Relaxed structures from a DFT study of interstitial B at the coincidence interface of Al-terminated θ-CuAl2(001) with Ti(0001)

They can include metastable forms and reference structures, such as a clean host or a free molecule. Learned potentials proposed many of the starting structures, and made any amorphous part.

A periodic cell (Al60BCu30Ti60), relaxed in r2SCAN with the first 33 atoms held:
151
Lattice="6.0007 6.0007 0 -12.0015 6.0007 0 -1.7239 -0.3663 21.6312" pbc="T T T"
Cu -4.832 5.656 0.276
Al -7.832 8.625 0.277
Al -4.163 10.399 0.41
Al -1.536 2.36 0.466
Ti 0.922 6.165 18.392
Ti -7.492 8.605 18.368
Ti -3.84 4.972 18.502
Ti -0.301 1.353 18.566
Ti -6.139 2.636 18.611
Ti 3.599 5.186 18.623
Ti -8.747 3.722 18.656
Ti -0.957 4.064 18.813
Ti -9.323 6.45 18.86
Ti -4.796 7.582 18.874
Ti 1.766 3.114 19.14
Ti -6.548 5.341 19.232
Ti -2.065 6.854 19.246
Ti -3.009 1.9 19.301
Ti -5.499 10.45 19.293
Cu -2.578 4.207 20.701
Cu 0.561 7.338 20.675
Cu -8.02 9.751 20.707
Al -4.906 3.702 20.839
Cu -11.01 6.674 20.825
Al 1.985 5.353 20.946
Al -6.831 7.6 20.859
Al -1.377 0.163 21.082
Al -0.518 2.738 21.098
Al -9.131 5.097 21.092
Al -7.426 2.849 21.201
Al -4.099 6.186 21.247
Cu -3.94 8.69 21.194
Al -0.828 5.589 21.53
Cu -3.804 7.773 1.297
Cu -6.842 10.824 1.328
Cu -0.933 4.776 1.395
Cu 2.137 7.638 1.399
Cu -9.988 7.76 1.405
Cu -6.71 4.482 1.473
Al -7.859 6.647 2.373
Al -5.949 8.651 2.449
Al -2.929 3.731 2.589
Al 3.095 3.789 2.625
Al -1.907 6.753 2.569
Al -2.82 9.705 2.585
Al 0.095 2.74 2.654
Al -10.792 5.673 2.686
Al -4.845 5.7 2.714
Al 1.136 5.677 2.653
Al 4.194 6.728 2.676
Al 0.102 8.557 2.679
Cu -3.936 7.766 3.738
Cu -6.896 4.73 3.822
Cu -0.908 4.741 3.783
Cu -9.855 7.718 3.796
Cu 2.154 7.707 3.803
Cu -6.829 10.686 3.782
Al -2.989 5.693 4.919
Al -1.842 8.641 4.926
Al 0.084 0.741 5.018
Al -1.802 2.677 4.968
Al -4.838 3.76 4.984
Al 1.175 3.813 4.981
Al 3.124 5.635 5
Al -8.912 5.708 4.988
Al -5.983 6.8 4.98
Al 0.087 6.795 4.975
Al -7.836 8.707 5.014
Al -4.841 9.764 4.98
Cu -3.844 1.714 6.179
Cu -6.875 4.715 6.205
Cu -0.917 4.779 6.155
Cu -9.925 7.748 6.196
Cu -3.949 7.724 6.153
Cu -6.792 10.713 6.279
Al -2.932 9.753 7.132
Al -1.883 6.87 7.179
Al -1.801 0.698 7.316
Al -0.011 2.766 7.307
Al -3.012 3.862 7.271
Al 1.23 5.632 7.293
Al -5.864 2.688 7.371
Al 3.182 3.761 7.374
Al -4.962 5.749 7.375
Al -7.86 6.804 7.35
Al -10.778 5.713 7.495
Al -5.924 8.721 7.539
Cu -1.006 5.006 8.543
Cu -3.702 1.706 8.563
Cu -3.915 7.736 8.636
Cu -10.027 7.88 8.61
Cu -7.037 4.621 8.677
Cu -6.621 10.762 8.957
Al -0.419 1.252 9.58
Al -1.464 8.054 9.594
Al 3.085 5.321 9.711
Al -3.44 5.648 9.707
Al -3.623 9.842 9.661
Al -2.205 3.303 9.802
Al 0.655 3.723 9.85
Al 0.65 6.446 9.806
Al -5.988 6.715 9.81
Al -7.984 8.699 9.765
Al -8.737 6.151 9.871
Al -5.038 3.319 9.954
B -11.01 5.551 10.269
Ti -5.756 9.242 11.294
Ti -3.284 1.392 11.397
Ti -1.37 5.52 11.386
Ti -10.341 7.728 11.427
Ti -7.126 4.377 11.452
Ti -3.191 8.019 11.613
Ti -12.736 5.876 11.769
Ti 1.396 5.058 12.022
Ti -7.512 7.214 12.014
Ti -0.888 2.656 12.137
Ti -3.507 3.986 12.08
Ti -9.759 4.915 12.114
Ti -0.05 7.656 12.116
Ti -4.957 6.088 12.349
Ti -8.326 9.681 12.347
Ti -5.636 3.419 14.028
Ti -0.973 4.56 14.045
Ti -9.406 6.899 14.024
Ti -2.133 6.99 13.97
Ti -4.626 8.153 14.015
Ti -5.773 10.587 14.042
Ti -3.172 2.247 14.095
Ti 1.496 3.374 14.087
Ti 3.77 5.742 14.061
Ti -8.397 3.574 14.245
Ti -6.915 5.725 14.187
Ti -0.046 1.229 14.478
Ti 1.119 6.121 14.453
Ti -7.221 8.353 14.586
Ti -3.607 4.907 14.68
Ti -0.324 7.571 16.051
Ti -9.862 5.072 16.194
Ti -8.687 9.944 16.159
Ti -1.468 2.761 16.338
Ti -5.111 6.375 16.333
Ti -3.034 0.62 16.526
Ti -6.681 4.169 16.573
Ti 0.719 4.232 16.62
Ti -1.755 5.428 16.644
Ti -10.223 7.726 16.609
Ti -5.408 9.013 16.612
Ti -4.17 3.019 16.679
Ti -12.514 5.424 16.669
Ti -7.738 6.585 16.669
Ti -2.935 7.886 16.678

A periodic cell (Al60BCu30Ti60), relaxed in r2SCAN with the first 33 atoms held:
151
Lattice="6.0007 6.0007 0 -12.0015 6.0007 0 -1.7239 -0.3663 21.6312" pbc="T T T"
Cu -4.832 5.656 0.276
Al -7.832 8.625 0.277
Al -4.163 10.399 0.41
Al -1.536 2.36 0.466
Ti 0.922 6.165 18.392
Ti -7.492 8.605 18.368
Ti -3.84 4.972 18.502
Ti -0.301 1.353 18.566
Ti -6.139 2.636 18.611
Ti 3.599 5.186 18.623
Ti -8.747 3.722 18.656
Ti -0.957 4.064 18.813
Ti -9.323 6.45 18.86
Ti -4.796 7.582 18.874
Ti 1.766 3.114 19.14
Ti -6.548 5.341 19.232
Ti -2.065 6.854 19.246
Ti -3.009 1.9 19.301
Ti -5.499 10.45 19.293
Cu -2.578 4.207 20.701
Cu 0.561 7.338 20.675
Cu -8.02 9.751 20.707
Al -4.906 3.702 20.839
Cu -11.01 6.674 20.825
Al 1.985 5.353 20.946
Al -6.831 7.6 20.859
Al -1.377 0.163 21.082
Al -0.518 2.738 21.098
Al -9.131 5.097 21.092
Al -7.426 2.849 21.201
Al -4.099 6.186 21.247
Cu -3.94 8.69 21.194
Al -0.828 5.589 21.53
Cu -3.836 7.826 1.314
Cu -6.885 10.875 1.288
Cu -1.04 4.859 1.382
Cu -10.03 7.797 1.381
Cu 2.004 7.813 1.374
Cu -6.735 4.539 1.499
Al -7.906 6.706 2.376
Al -5.992 8.71 2.449
Al 2.994 3.872 2.531
Al 0.023 2.803 2.625
Al -3.038 3.854 2.569
Al -10.832 5.725 2.646
Al 1.046 5.784 2.635
Al -1.975 6.829 2.602
Al 4.086 6.796 2.61
Al -2.844 9.762 2.616
Al -4.933 5.841 2.734
Al 0.004 8.634 2.741
Cu -9.92 7.797 3.748
Cu -6.912 10.762 3.687
Cu -3.916 1.804 3.779
Cu -0.982 4.812 3.767
Cu -3.982 7.87 3.795
Cu -6.951 4.821 3.866
Al 0.014 0.842 4.914
Al -1.882 2.77 4.948
Al 1.091 3.883 4.944
Al 3.007 5.719 4.911
Al -3.056 5.803 4.944
Al -7.902 8.763 4.906
Al -4.893 3.866 5
Al -8.974 5.793 4.996
Al -6.015 6.888 5.05
Al -0.007 6.891 4.969
Al -1.929 8.784 5.041
Al -4.903 9.875 4.97
Cu -0.993 4.865 6.141
Cu -9.966 7.846 6.144
Cu -6.939 10.792 6.097
Cu -3.922 1.804 6.16
Cu -3.98 7.882 6.249
Cu -6.946 4.793 6.27
Al -1.824 0.84 7.152
Al -1.935 6.94 7.203
Al -0.023 2.853 7.279
Al 3.098 3.78 7.312
Al -3.071 3.943 7.29
Al 1.17 5.702 7.252
Al -10.938 5.839 7.307
Al -5.888 2.742 7.378
Al -4.982 5.867 7.426
Al -7.916 6.874 7.355
Al -5.991 8.792 7.416
Al -3.014 9.934 7.455
Cu -3.678 1.707 8.545
Cu -1.031 5.053 8.535
Cu -10.042 7.865 8.599
Cu -6.934 10.849 8.556
Cu -6.937 4.624 8.743
Cu -3.907 7.987 8.795
Al -0.473 1.186 9.506
Al -1.377 8.003 9.604
Al 3.022 5.219 9.717
Al -3.424 5.71 9.693
Al -8.889 5.915 9.705
Al -4.936 10.178 9.685
Al -2.185 3.293 9.791
Al 0.602 3.688 9.815
Al 0.708 6.406 9.81
Al -7.886 8.697 9.776
Al -5.987 6.726 9.865
B -2.79 9.694 9.923
Al -4.961 3.28 9.982
Ti -3.205 1.305 11.406
Ti -7.075 4.242 11.449
Ti -1.36 5.53 11.352
Ti -10.318 7.71 11.376
Ti -3.131 8.041 11.551
Ti -6.686 11.559 11.576
Ti -7.794 6.948 11.941
Ti -5.896 8.794 11.874
Ti -9.754 4.81 12.046
Ti 1.372 4.972 12.001
Ti -0.837 2.519 12.067
Ti -3.429 3.948 12.109
Ti 0.04 7.611 12.126
Ti -4.872 6.076 12.366
Ti -8.415 9.55 12.374
Ti -2.057 6.97 13.939
Ti -5.595 3.417 14.036
Ti -0.967 4.502 14.009
Ti 3.792 5.684 13.993
Ti -9.45 6.817 14.039
Ti -3.141 2.218 14.1
Ti 1.47 3.292 14.097
Ti -5.722 10.543 14.061
Ti -8.339 3.604 14.171
Ti -6.862 5.744 14.168
Ti -4.493 8.094 14.153
Ti 1.159 6.06 14.438
Ti -0.076 1.164 14.459
Ti -7.181 8.328 14.534
Ti -3.571 4.893 14.7
Ti -0.281 7.556 16.037
Ti -8.675 9.918 16.117
Ti -9.84 5.023 16.218
Ti -1.449 2.744 16.342
Ti -5.101 6.34 16.366
Ti -3.015 0.591 16.501
Ti -6.676 4.155 16.569
Ti 0.735 4.212 16.625
Ti -1.73 5.422 16.636
Ti -7.73 6.584 16.649
Ti -10.228 7.698 16.61
Ti -5.408 8.988 16.644
Ti -4.15 3.002 16.692
Ti -12.504 5.402 16.672
Ti -2.91 7.888 16.688

A periodic cell (Al60BCu30Ti60), relaxed in r2SCAN with the first 33 atoms held:
151
Lattice="6.0007 6.0007 0 -12.0015 6.0007 0 -1.7239 -0.3663 21.6312" pbc="T T T"
Cu -4.832 5.656 0.276
Al -7.832 8.625 0.277
Al -4.163 10.399 0.41
Al -1.536 2.36 0.466
Ti 0.922 6.165 18.392
Ti -7.492 8.605 18.368
Ti -3.84 4.972 18.502
Ti -0.301 1.353 18.566
Ti -6.139 2.636 18.611
Ti 3.599 5.186 18.623
Ti -8.747 3.722 18.656
Ti -0.957 4.064 18.813
Ti -9.323 6.45 18.86
Ti -4.796 7.582 18.874
Ti 1.766 3.114 19.14
Ti -6.548 5.341 19.232
Ti -2.065 6.854 19.246
Ti -3.009 1.9 19.301
Ti -5.499 10.45 19.293
Cu -2.578 4.207 20.701
Cu 0.561 7.338 20.675
Cu -8.02 9.751 20.707
Al -4.906 3.702 20.839
Cu -11.01 6.674 20.825
Al 1.985 5.353 20.946
Al -6.831 7.6 20.859
Al -1.377 0.163 21.082
Al -0.518 2.738 21.098
Al -9.131 5.097 21.092
Al -7.426 2.849 21.201
Al -4.099 6.186 21.247
Cu -3.94 8.69 21.194
Al -0.828 5.589 21.53
Cu -3.829 7.818 1.297
Cu -6.886 10.871 1.295
Cu -1.023 4.834 1.382
Cu -10.026 7.787 1.391
Cu 2.017 7.783 1.379
Cu -6.73 4.521 1.481
Al -7.906 6.688 2.366
Al -5.998 8.706 2.432
Al 2.998 3.854 2.549
Al 0.029 2.78 2.638
Al -3.018 3.818 2.576
Al 1.06 5.756 2.637
Al -1.962 6.809 2.574
Al 4.085 6.781 2.616
Al -2.84 9.758 2.597
Al -10.834 5.715 2.652
Al -4.914 5.791 2.717
Al 0.013 8.616 2.727
Cu -3.985 7.851 3.733
Cu -6.914 10.754 3.704
Cu -3.917 1.778 3.786
Cu -6.947 4.8 3.839
Cu -0.975 4.792 3.767
Cu -9.922 7.773 3.77
Al 0.008 0.829 4.945
Al 3.004 5.708 4.93
Al -3.047 5.771 4.909
Al -7.921 8.767 4.926
Al -4.906 9.867 4.94
Al -1.887 2.741 4.957
Al -4.897 3.837 4.992
Al 1.089 3.858 4.966
Al -8.965 5.773 5.003
Al -6.048 6.878 4.971
Al 0.003 6.853 4.967
Al -1.905 8.752 4.996
Cu -0.995 4.835 6.14
Cu -3.993 7.838 6.117
Cu -6.945 10.794 6.124
Cu -3.939 1.77 6.173
Cu -6.94 4.787 6.25
Cu -9.972 7.806 6.176
Al -1.879 0.82 7.23
Al -1.937 6.919 7.198
Al -0.048 2.819 7.292
Al 3.067 3.762 7.315
Al -3.07 3.883 7.276
Al 1.112 5.686 7.314
Al -4.96 5.832 7.308
Al -6.031 8.773 7.332
Al -3.044 9.925 7.325
Al -5.896 2.738 7.379
Al -10.975 5.808 7.402
Al -7.92 6.838 7.413
Cu -1.091 5.015 8.539
Cu -3.954 7.867 8.522
Cu -3.802 1.683 8.589
Cu -10.034 7.824 8.628
Cu -6.967 10.818 8.61
Cu -6.835 4.784 8.766
Al -1.723 8.524 9.324
Al -0.413 1.153 9.51
Al 2.859 5.208 9.609
Al -3.457 5.645 9.58
Al -9.028 5.636 9.654
Al -4.974 9.857 9.688
Al -2.196 3.207 9.764
Al 0.57 3.697 9.811
Al -5.892 6.929 9.789
Al -7.925 8.721 9.789
Al 0.464 6.565 9.884
Al -5.026 3.299 10.027
B -1.277 7.712 11.233
Ti -1.44 5.467 11.325
Ti -10.301 7.628 11.338
Ti -3.471 8.039 11.27
Ti -3.048 1.154 11.397
Ti -6.719 11.439 11.508
Ti -7.143 3.997 11.634
Ti -7.863 6.772 11.796
Ti 1.287 4.949 12.009
Ti -6.05 8.719 11.97
Ti -0.785 2.544 12.051
Ti -9.857 4.753 12.132
Ti -3.437 3.801 12.156
Ti -4.853 5.98 12.237
Ti 0.52 7.614 12.431
Ti -8.503 9.504 12.403
Ti -1.959 7.109 13.596
Ti -0.918 4.561 13.978
Ti 3.781 5.698 13.96
Ti -9.458 6.802 14.022
Ti -3.089 2.284 14.14
Ti 1.44 3.257 14.127
Ti -6.862 5.799 14.104
Ti -4.485 8.046 14.119
Ti -5.768 10.501 14.085
Ti -5.591 3.534 14.167
Ti -8.363 3.661 14.274
Ti -0.089 1.123 14.435
Ti 1.263 6.001 14.589
Ti -7.221 8.327 14.562
Ti -3.507 5.041 14.661
Ti -0.314 7.574 15.995
Ti -8.689 9.94 16.113
Ti -9.873 5.032 16.24
Ti -1.418 2.762 16.332
Ti -5.135 6.32 16.394
Ti -2.975 0.632 16.539
Ti -6.69 4.164 16.603
Ti -1.706 5.427 16.645
Ti -7.751 6.577 16.641
Ti -10.23 7.693 16.608
Ti -5.408 8.967 16.635
Ti -4.136 3.034 16.703
Ti 0.744 4.193 16.662
Ti -12.507 5.393 16.678
Ti -2.926 7.869 16.655

A periodic cell (Al60BCu30Ti60), relaxed in r2SCAN with the first 33 atoms held:
151
Lattice="6.0007 6.0007 0 -12.0015 6.0007 0 -1.7239 -0.3663 21.6312" pbc="T T T"
Cu -4.832 5.656 0.276
Al -7.832 8.625 0.277
Al -4.163 10.399 0.41
Al -1.536 2.36 0.466
Ti 0.922 6.165 18.392
Ti -7.492 8.605 18.368
Ti -3.84 4.972 18.502
Ti -0.301 1.353 18.566
Ti -6.139 2.636 18.611
Ti 3.599 5.186 18.623
Ti -8.747 3.722 18.656
Ti -0.957 4.064 18.813
Ti -9.323 6.45 18.86
Ti -4.796 7.582 18.874
Ti 1.766 3.114 19.14
Ti -6.548 5.341 19.232
Ti -2.065 6.854 19.246
Ti -3.009 1.9 19.301
Ti -5.499 10.45 19.293
Cu -2.578 4.207 20.701
Cu 0.561 7.338 20.675
Cu -8.02 9.751 20.707
Al -4.906 3.702 20.839
Cu -11.01 6.674 20.825
Al 1.985 5.353 20.946
Al -6.831 7.6 20.859
Al -1.377 0.163 21.082
Al -0.518 2.738 21.098
Al -9.131 5.097 21.092
Al -7.426 2.849 21.201
Al -4.099 6.186 21.247
Cu -3.94 8.69 21.194
Al -0.828 5.589 21.53
Cu -3.819 7.813 1.306
Cu -6.852 10.863 1.3
Cu -0.974 4.812 1.391
Cu -10.005 7.788 1.402
Cu 2.031 7.777 1.37
Cu -6.719 4.531 1.492
Al -7.886 6.693 2.394
Al -5.965 8.7 2.446
Al -2.997 3.818 2.566
Al 3.044 3.831 2.577
Al 1.094 5.741 2.635
Al -1.949 6.791 2.572
Al 4.106 6.763 2.603
Al -2.816 9.744 2.6
Al 0.053 2.753 2.659
Al -10.79 5.719 2.671
Al -4.891 5.803 2.724
Al 0.024 8.607 2.718
Cu -6.862 10.753 3.709
Cu -3.897 1.774 3.764
Cu -0.945 4.784 3.769
Cu -9.876 7.771 3.808
Cu -3.947 7.844 3.768
Cu -6.924 4.799 3.852
Al -1.851 2.73 4.93
Al 3.034 5.686 4.891
Al -3.016 5.771 4.932
Al 0.09 0.833 4.972
Al -4.865 3.831 4.978
Al 1.128 3.834 4.981
Al 0.018 6.849 4.962
Al -5.991 6.876 5.01
Al -7.863 8.752 4.95
Al -1.887 8.753 5.026
Al -4.841 9.865 4.96
Al -8.928 5.78 5.051
Cu -3.91 1.766 6.142
Cu -0.96 4.811 6.136
Cu -6.862 10.796 6.114
Cu -6.902 4.788 6.244
Cu -3.949 7.849 6.19
Cu -9.903 7.811 6.277
Al -1.808 0.842 7.073
Al -3.061 3.897 7.243
Al 1.187 5.657 7.24
Al -1.932 6.892 7.235
Al -5.897 2.688 7.335
Al 0.039 2.806 7.327
Al 3.157 3.803 7.308
Al -4.945 5.864 7.373
Al -7.84 6.852 7.444
Al -5.944 8.813 7.374
Al -2.933 9.831 7.449
Al -10.851 5.853 7.5
Cu -3.682 1.658 8.535
Cu -1.067 4.972 8.518
Cu -6.89 10.935 8.56
Cu -6.812 4.65 8.685
Cu -3.941 7.871 8.695
Cu -9.829 7.891 8.846
Al -0.931 1.195 9.547
Al -1.524 8.231 9.568
Al 2.912 5.187 9.674
Al -8.908 5.585 9.663
Al -3.509 5.718 9.709
Al -2.391 3.354 9.824
Al 0.529 6.424 9.754
Al -7.585 8.942 9.765
Al -4.925 9.957 9.765
Al -5.065 3.243 9.931
Al 0.347 3.534 9.881
Al -6.018 6.75 9.874
B 2.367 3.119 10.58
Ti -3.43 1.304 11.38
Ti -1.466 5.501 11.397
Ti -7.055 4.39 11.519
Ti -10.782 7.464 11.621
Ti -3.245 8.197 11.563
Ti -6.837 11.517 11.563
Ti -8.119 7.091 11.73
Ti 1.332 4.848 11.878
Ti -5.955 8.669 11.973
Ti -1.157 2.49 12.115
Ti -3.638 3.971 12.088
Ti -0.103 7.624 12.092
Ti -9.773 4.888 12.174
Ti -4.783 6.175 12.401
Ti -8.428 9.569 12.436
Ti -2.093 6.984 13.937
Ti -5.655 3.449 14.014
Ti -0.98 4.505 14.012
Ti 3.756 5.724 13.995
Ti -5.761 10.572 14.043
Ti -3.246 2.209 14.114
Ti 1.464 3.262 14.111
Ti -6.875 5.82 14.07
Ti -9.385 6.837 14.145
Ti -8.324 3.642 14.23
Ti -4.47 8.149 14.211
Ti 1.127 6.029 14.337
Ti -0.064 1.162 14.391
Ti -7.152 8.354 14.576
Ti -3.573 4.873 14.699
Ti -0.272 7.556 16.012
Ti -8.696 9.915 16.12
Ti -9.869 5.025 16.242
Ti -1.462 2.736 16.292
Ti -5.107 6.357 16.342
Ti -3.052 0.59 16.499
Ti -6.667 4.165 16.565
Ti 0.714 4.224 16.608
Ti -1.734 5.421 16.631
Ti -7.734 6.58 16.643
Ti -10.243 7.704 16.635
Ti -4.153 3.006 16.703
Ti -12.531 5.425 16.651
Ti -2.901 7.889 16.706
Ti -5.408 9.006 16.683

A periodic cell (Al60BCu30Ti60), relaxed in r2SCAN with the first 33 atoms held:
151
Lattice="6.0007 6.0007 0 -12.0015 6.0007 0 -1.7239 -0.3663 21.6312" pbc="T T T"
Cu -4.832 5.656 0.276
Al -7.832 8.625 0.277
Al -4.163 10.399 0.41
Al -1.536 2.36 0.466
Ti 0.922 6.165 18.392
Ti -7.492 8.605 18.368
Ti -3.84 4.972 18.502
Ti -0.301 1.353 18.566
Ti -6.139 2.636 18.611
Ti 3.599 5.186 18.623
Ti -8.747 3.722 18.656
Ti -0.957 4.064 18.813
Ti -9.323 6.45 18.86
Ti -4.796 7.582 18.874
Ti 1.766 3.114 19.14
Ti -6.548 5.341 19.232
Ti -2.065 6.854 19.246
Ti -3.009 1.9 19.301
Ti -5.499 10.45 19.293
Cu -2.578 4.207 20.701
Cu 0.561 7.338 20.675
Cu -8.02 9.751 20.707
Al -4.906 3.702 20.839
Cu -11.01 6.674 20.825
Al 1.985 5.353 20.946
Al -6.831 7.6 20.859
Al -1.377 0.163 21.082
Al -0.518 2.738 21.098
Al -9.131 5.097 21.092
Al -7.426 2.849 21.201
Al -4.099 6.186 21.247
Cu -3.94 8.69 21.194
Al -0.828 5.589 21.53
Cu -3.821 7.811 1.304
Cu -6.848 10.864 1.311
Cu -0.983 4.827 1.385
Cu -10 7.784 1.386
Cu 2.054 7.76 1.384
Cu -6.703 4.518 1.486
Al -7.869 6.673 2.361
Al -5.971 8.696 2.463
Al 0.069 2.774 2.629
Al -2.983 3.805 2.585
Al 3.065 3.855 2.569
Al 1.108 5.745 2.642
Al -1.94 6.803 2.573
Al 4.127 6.774 2.633
Al -2.796 9.732 2.589
Al -10.782 5.702 2.674
Al -4.869 5.789 2.72
Al 0.05 8.604 2.727
Cu -6.854 10.762 3.741
Cu -3.879 1.764 3.793
Cu -6.899 4.783 3.846
Cu -0.937 4.79 3.761
Cu -9.852 7.772 3.751
Cu -3.939 7.844 3.764
Al 1.155 3.869 4.931
Al -3.012 5.77 4.925
Al -7.829 8.768 4.934
Al 0.082 0.841 4.957
Al -1.84 2.727 4.953
Al -4.848 3.809 4.999
Al 3.087 5.717 4.974
Al -8.911 5.756 4.989
Al -5.98 6.865 4.986
Al 0.04 6.854 4.974
Al -1.886 8.74 5.024
Al -4.849 9.849 4.986
Cu -0.959 4.827 6.118
Cu -9.862 7.822 6.131
Cu -3.868 1.74 6.189
Cu -6.898 4.765 6.242
Cu -3.935 7.824 6.194
Cu -6.857 10.815 6.19
Al 0.091 2.826 7.232
Al -1.733 0.874 7.304
Al -5.888 2.663 7.349
Al 3.156 3.807 7.308
Al -3.071 3.857 7.257
Al 1.145 5.631 7.262
Al -10.773 5.761 7.308
Al -4.937 5.847 7.33
Al -1.922 6.861 7.26
Al -7.817 6.851 7.354
Al -5.927 8.796 7.424
Al -2.89 9.808 7.476
Cu -1.145 4.878 8.509
Cu -3.723 1.522 8.595
Cu -9.861 7.904 8.564
Cu -6.795 4.668 8.707
Cu -3.905 7.835 8.723
Cu -6.934 10.875 8.695
Al 0.219 0.937 9.545
Al -3.569 5.541 9.622
Al -1.525 8.253 9.551
Al -8.845 5.875 9.7
Al -4.756 10.03 9.664
B -1.922 0.862 9.771
Al -2.278 3.122 9.779
Al 0.444 3.596 9.797
Al 2.778 5.041 9.78
Al 0.428 6.364 9.766
Al -5.983 6.812 9.839
Al -7.853 8.741 9.835
Al -5.054 3.156 9.957
Ti -3.476 1.187 11.427
Ti -1.577 5.436 11.361
Ti -7.075 4.341 11.475
Ti -10.236 7.926 11.518
Ti -6.923 11.533 11.465
Ti -3.227 8.211 11.571
Ti -0.937 2.307 11.939
Ti -7.75 6.954 11.946
Ti -5.917 8.886 11.867
Ti 1.134 4.86 11.986
Ti -3.584 3.87 12.074
Ti -9.89 5.005 12.107
Ti -0.184 7.577 12.089
Ti -4.813 6.118 12.331
Ti -8.463 9.602 12.446
Ti -2.137 6.955 13.934
Ti -5.652 3.38 14.005
Ti -1.02 4.429 13.962
Ti 3.769 5.739 13.993
Ti -3.185 2.208 14.103
Ti -8.375 3.643 14.117
Ti -9.399 6.866 14.113
Ti -4.531 8.121 14.149
Ti -5.769 10.588 14.068
Ti 1.456 3.304 14.153
Ti -6.827 5.763 14.167
Ti -0.063 1.196 14.444
Ti 1.12 6.041 14.386
Ti -7.18 8.356 14.561
Ti -3.609 4.858 14.675
Ti -0.304 7.544 16.029
Ti -8.692 9.931 16.125
Ti -9.847 5.028 16.212
Ti -1.471 2.729 16.349
Ti -5.092 6.346 16.366
Ti -3.05 0.59 16.5
Ti -6.693 4.154 16.551
Ti 0.71 4.22 16.627
Ti -1.756 5.411 16.614
Ti -10.233 7.705 16.64
Ti -4.173 2.998 16.689
Ti -12.517 5.418 16.664
Ti -7.725 6.589 16.655
Ti -2.914 7.893 16.68
Ti -5.409 9 16.654

A periodic cell (Al60BCu30Ti60), relaxed in r2SCAN with the first 33 atoms held:
151
Lattice="6.0007 6.0007 0 -12.0015 6.0007 0 -1.7239 -0.3663 21.6312" pbc="T T T"
Cu -4.832 5.656 0.276
Al -7.832 8.625 0.277
Al -4.163 10.399 0.41
Al -1.536 2.36 0.466
Ti 0.922 6.165 18.392
Ti -7.492 8.605 18.368
Ti -3.84 4.972 18.502
Ti -0.301 1.353 18.566
Ti -6.139 2.636 18.611
Ti 3.599 5.186 18.623
Ti -8.747 3.722 18.656
Ti -0.957 4.064 18.813
Ti -9.323 6.45 18.86
Ti -4.796 7.582 18.874
Ti 1.766 3.114 19.14
Ti -6.548 5.341 19.232
Ti -2.065 6.854 19.246
Ti -3.009 1.9 19.301
Ti -5.499 10.45 19.293
Cu -2.578 4.207 20.701
Cu 0.561 7.338 20.675
Cu -8.02 9.751 20.707
Al -4.906 3.702 20.839
Cu -11.01 6.674 20.825
Al 1.985 5.353 20.946
Al -6.831 7.6 20.859
Al -1.377 0.163 21.082
Al -0.518 2.738 21.098
Al -9.131 5.097 21.092
Al -7.426 2.849 21.201
Al -4.099 6.186 21.247
Cu -3.94 8.69 21.194
Al -0.828 5.589 21.53
Cu -3.817 7.828 1.299
Cu -6.862 10.865 1.296
Cu -0.983 4.825 1.38
Cu -10.007 7.794 1.394
Cu 2.018 7.796 1.375
Cu -6.715 4.536 1.494
Al -7.882 6.697 2.385
Al -5.972 8.708 2.441
Al 0.041 2.765 2.638
Al -3.004 3.834 2.562
Al 3.037 3.853 2.558
Al 1.089 5.755 2.634
Al -1.947 6.804 2.559
Al 4.097 6.767 2.599
Al -2.808 9.768 2.599
Al -10.805 5.722 2.657
Al -4.9 5.82 2.721
Al 0.019 8.625 2.741
Cu -3.941 7.868 3.748
Cu -6.875 10.758 3.71
Cu -3.893 1.786 3.768
Cu -0.951 4.792 3.757
Cu -9.887 7.778 3.772
Cu -6.915 4.819 3.873
Al -1.862 2.743 4.941
Al 1.121 3.86 4.95
Al 3.045 5.708 4.916
Al -3.024 5.774 4.896
Al -7.872 8.763 4.932
Al -4.852 9.886 4.949
Al 0.047 0.834 4.951
Al -4.87 3.846 5.002
Al -8.924 5.785 5.037
Al -5.99 6.897 5.003
Al 0.019 6.864 4.953
Al -1.868 8.802 5.025
Cu -3.912 1.77 6.141
Cu -0.966 4.828 6.132
Cu -3.931 7.884 6.146
Cu -6.885 10.793 6.129
Cu -9.93 7.818 6.177
Cu -6.888 4.826 6.316
Al -1.885 6.934 7.106
Al -1.828 0.81 7.193
Al 1.175 5.662 7.239
Al -0.025 2.819 7.272
Al 3.138 3.771 7.314
Al -3.054 3.892 7.253
Al -4.885 5.887 7.329
Al -5.903 2.755 7.366
Al -10.888 5.788 7.386
Al -7.868 6.895 7.424
Al -5.933 8.802 7.355
Al -2.858 9.879 7.522
Cu -3.743 1.656 8.523
Cu -1.1 5.049 8.531
Cu -10.04 7.893 8.622
Cu -3.797 7.873 8.586
Cu -6.9 10.816 8.622
Cu -6.797 4.883 8.854
Al -0.424 1.157 9.514
Al -9.117 5.77 9.631
Al -1.517 7.824 9.593
Al 2.956 5.202 9.663
Al -3.547 5.654 9.721
Al -4.898 9.873 9.736
Al -2.272 3.241 9.788
Al 0.505 3.641 9.829
Al 0.621 6.316 9.811
Al -5.758 7.142 9.802
Al -7.918 8.728 9.822
Al -5.126 3.049 9.941
B -5.561 5.086 10.591
Ti -3.299 1.249 11.404
Ti -1.469 5.41 11.383
Ti -10.288 7.731 11.418
Ti -3.349 8.138 11.505
Ti -6.819 11.515 11.532
Ti -7.195 3.971 11.576
Ti -7.691 6.669 11.702
Ti -3.743 3.964 11.995
Ti 1.307 4.904 11.985
Ti -6.057 8.831 12.001
Ti -0.917 2.444 12.063
Ti -9.836 4.871 12.147
Ti 0.004 7.49 12.154
Ti -4.908 6.232 12.382
Ti -8.486 9.509 12.454
Ti -2.097 7.001 13.904
Ti -0.979 4.51 13.995
Ti 3.785 5.715 13.992
Ti -9.389 6.867 14.033
Ti -3.167 2.231 14.084
Ti 1.441 3.284 14.131
Ti -5.642 3.378 14.068
Ti -5.764 10.572 14.097
Ti -8.354 3.627 14.231
Ti -6.876 5.751 14.161
Ti -4.499 8.156 14.222
Ti -0.053 1.157 14.448
Ti 1.167 6.039 14.424
Ti -3.581 4.878 14.643
Ti -7.168 8.333 14.582
Ti -0.292 7.535 16.041
Ti -8.688 9.93 16.118
Ti -9.852 5.052 16.206
Ti -1.451 2.746 16.306
Ti -5.096 6.344 16.341
Ti -3.022 0.601 16.503
Ti -6.673 4.156 16.581
Ti 0.724 4.216 16.635
Ti -1.749 5.41 16.616
Ti -10.227 7.709 16.622
Ti -4.152 3.005 16.686
Ti -12.515 5.414 16.678
Ti -7.726 6.586 16.65
Ti -2.908 7.887 16.7
Ti -5.398 9.004 16.688
